Calculated properties

* reaction Si2H6* + Br* → SiH3SiH2* + HBr* on Si-terminated tetragonal WSi2(112) precovered with 6.4 Br per nm², 1.24 nm² cell: rev-vdW-DF2 (remark: the layer has a lower arrangement that the search missed; the surface itself rearranges; the layer rearranges into a higher form than its reference, and a lower one may exist) Si-H distance in the transition state (breaking bond) 1.70 Å, H-Br distance in the transition state (forming bond) 1.98 Å, magnitude of the transition state's imaginary frequency (rigid slab) 549 cm-1, net Bader charge on the adsorbate in the transition state -0.43 e, zero-point correction to the forward barrier -0.08 eV
* decomposition of SiH3N(CH3)2* to SiH2N(CH3)2* + H* over silicon-terminated C54 TiSi2(111) with additional preadsorbed silicon (8.8 atoms/nm²), 1.36 nm² cell: rev-vdW-DF2 Si-H distance in the transition state (breaking bond) 1.77 Å, magnitude of the transition state's imaginary frequency (rigid slab) 138 cm-1, net Bader charge on the adsorbate in the transition state -0.53 e, zero-point correction to the forward barrier -0.08 eV
* SiH4* dissociation into SiH3* and H* on Si-terminated NbSi2(10-12) with 16.3 preadsorbed F atoms per nm², 1.53 nm² cell: rev-vdW-DF2 (remark: the layer has a lower arrangement that the search missed; the surface itself rearranges; the layer rearranges into a higher form than its reference, and a lower one may exist; may include a further rebuilding of the surface) Si-H distance in the transition state (breaking bond) 1.95 Å, magnitude of the transition state's imaginary frequency (rigid slab) 770 cm-1, net Bader charge on the adsorbate in the transition state -0.02 e, zero-point correction to the forward barrier -0.04 eV
* SiH3CH3* → SiH2CH3* + H* step on Si-terminated CoSi2(111) at a 1,4-diisopropyl-1,4-diazabutadiene (iPr-dad) precoverage of 0.7 nm⁻², 1.49 nm² cell, iPr-dad: 1,4-diisopropyl-1,4-diazabutadiene: rev-vdW-DF2 (remark: DFT didn't follow the whole path; an earlier saddle may be higher) Si-H distance in the transition state (breaking bond) 1.95 Å, magnitude of the transition state's imaginary frequency (rigid slab) 254 cm-1, net Bader charge on the adsorbate in the transition state -0.06 e, zero-point correction to the forward barrier -0.04 eV
* SiH4* dissociating to SiH3* + H* on Co/Si-terminated CoSi(100) at 2.6 acac/nm², 1.56 nm² cell, acac: acetylacetonate: rev-vdW-DF2 (remark: the barrier may be too high, as the path starts above the reactants' lowest state) Si-H distance in the transition state (breaking bond) 2.41 Å, magnitude of the transition state's imaginary frequency (rigid slab) 433 cm-1, net Bader charge on the adsorbate in the transition state -0.18 e, zero-point correction to the forward barrier -0.07 eV
* the reaction SiH3OC(CH3)(CHC(CH3)(O))* → SiH2OC(CH3)(CHC(CH3)(O))* + H* on Ni/Si-terminated NiSi(010) (axes b < a < c): rev-vdW-DF2 (remark: the barrier may be too low, as DFT didn't follow the whole path) Si-H distance in the transition state (breaking bond) 2.37 Å, magnitude of the transition state's imaginary frequency (rigid slab) 429 cm-1, net Bader charge on the adsorbate in the transition state -2.17 e, zero-point correction to the forward barrier -0.05 eV
* hydrogen transfer to the surface (Si3H8* → SiH3SiH2SiH2* + H*) on Si-terminated TaSi2(10-12) with an initial Si adatom density of 11.8 nm⁻², 1.53 nm² cell: rev-vdW-DF2 Si-H distance in the transition state (breaking bond) 1.70 Å, magnitude of the transition state's imaginary frequency (rigid slab) 275 cm-1, net Bader charge on the adsorbate in the transition state -0.21 e, zero-point correction to the forward barrier -0.08 eV
* surface step Si3H8* → SiH3SiH2SiH2* + H* on the Ni termination of δ-Ni2Si(100) (cell axes b < a < c) covered beforehand with 2.9 CH2CHCH2 per nm², 1.05 nm² cell: rev-vdW-DF2 (remark: the layer rearranges into a higher form than its reference, and a lower one may exist) Si-H distance in the transition state (breaking bond) 3.00 Å, magnitude of the transition state's imaginary frequency (rigid slab) 133 cm-1, net Bader charge on the adsorbate in the transition state -0.14 e, zero-point correction to the forward barrier -0.05 eV